At the r2SCAN on HSE06 geometries level, O-site F neighboring O-site N in HfO2 [Pca2_1] (charge +1, spin 1/2, on the O site with 3 Hf at a mean 2.10 Å and the O site with 3 Hf at a mean 2.10 Å, about C1 symmetry, nucleus: Hf with 1 N at 2.10 Å and 6 O at 2.13 to 2.22 Å, 2.1 Å from the atom with the most spin) (remark: the electron may be partly the host's own; the isotropic part lacks core polarization) shows an isotropic hyperfine coupling constant of ¹⁷⁷Hf of -28.1 MHz and a ¹⁷⁷Hf dipolar HFC A_dip (A∥ = A_iso + 2A_dip) of 0.62 MHz.